Calculated properties

When YSi₂ (112̄0) (P6/mmm) on a Sr₃GeO (100) (Pnma) substrate is calculated with r2SCAN+rVV10, the minimum distance across the interface d_min is 2.91 Å and the interface dipole potential is 1.66 eV.
We ran r2SCAN+rVV10 on Fm-3m Ag(100) on Immm Nb3B4(001) and found that its work of separation W_sep is 2.63 J/m^2, its minimum distance across the interface d_min is 2.73 Å and its contact potential is 0.297 eV.